Calculated properties

r2SCAN with spin–orbit coupling gives triclinic K3Mo4O13F·3H2O in P-1, #2 a spin splitting of the valence band of 0.00 meV, a valence-band spin-splitting strength α_v of 0.00 eV Å, a SOC-induced conduction-band spin splitting of 0.00 meV and a CB spin-splitting coefficient α of 0.00 eV Å.

r2SCAN with spin–orbit coupling predicts that monoclinic K2SnI2Cl2 in C2/m, #12 has a SOC-corrected r2SCAN band gap of 2.46 eV.

DFT (r2SCAN) predicts that triclinic Au6GaGe in P-1, #2 has a N_5d(E_F) of Au in states/(eV·Au atom) of 0.074, a N_4s(E_F) of Ga in states/(eV·Ga atom) of 0.10, a N_4p(E_F) of Ga in states/(eV·Ga atom) of 0.24, a N_4s(E_F) of Ge in states/(eV·Ge atom) of 0.023 and a N_4p(E_F) of Ge in states/(eV·Ge atom) of 0.37.

r2SCAN+rVV10 predicts that RbCeScSe5 in Cmcm has an electron mass parallel to the a-axis of 8.2 m0.

DFT (r2SCAN) gives orthorhombic BaRhOF4 in Pbcm, #57 an O-site V_zz of 8.65 ×10²¹ V/m², an asymmetry parameter η of the O EFG tensor of 0.14, a magnitude of e²qQ/h at the O site of 5.35 MHz and a highest ν_NQR(O) of 1.60 MHz.

DFT (r2SCAN) gives orthorhombic Ba4Al3Ge in Pmm2, #25 a mean atomic volume of 37.0 Å^3/atom.

r2SCAN+U+rVV10 gives Tl2Cu(SeO3)2 in C2/m a Se–O nearest-neighbor distance of 1.69 Å, a Cu–O nearest-neighbor distance of 1.93 Å and a Tl–O nearest-neighbor distance of 2.47 Å.

Experiment gives BeSe (F-43m) a band gap of 4.0 eV. GW (G₀W₀@r2SCAN) predicts that wurtzite beryllium selenide in P6_3mc, #186 has a calculated bandgap of 4.84 eV.

r2SCAN+rVV10 shifted to the HSE06 gap predicts that triclinic C12H8CoN8 in P-1, #2 has a refractive index at 589 nm for light polarized at 28° to a of 1.70, a principal refractive index at 589 nm (51° from b) of 2.12 and an index of refraction at 589 nm for light polarized 11° from the c-axis of 2.28.

DFT (r2SCAN) gives orthorhombic Mg14MnZn in Amm2, #38 a number of electrons in occupied 3d states per Mn atom of 5.6, an occupied Mn 3d band centre relative to E_F of -3.51 eV, a number of electrons in occupied 3d states per Zn atom of 10 and an occupied Zn 3d band centre relative to E_F of -7.36 eV.

DFT (r2SCAN) predicts that CaLaMgAg in P4mm has a Ca-site V_zz of 0.16 ×10²¹ V/m², an asymmetry parameter η of the Ca EFG tensor of 0.00, a magnitude of e²qQ/h at the Ca site of 0.162 MHz, a highest ν_NQR(Ca) of 0.035 MHz, a La-site V_zz of -0.14 ×10²¹ V/m² and an asymmetry parameter η of the La EFG tensor of 0.00.

hybrid DFT (HSE06) predicts that C4H2Ag2O4 in P21/c has a calculated bandgap of 3.05 eV.